formula	case	theory	average nearest-neighbor distance ⟨d$_{NN}$⟩ [Å]	slab thickness between the outermost nuclei [Å]	shortest interatomic distance [Å]
CuAl2-type CrSb$_2$(101) surface	8.6 Å thick	GGA-PBE	2.753	7.066	2.719